[DFT (r2SCAN)] Li3UO3N (P63/mmc): E_form = -2.2 eV/atom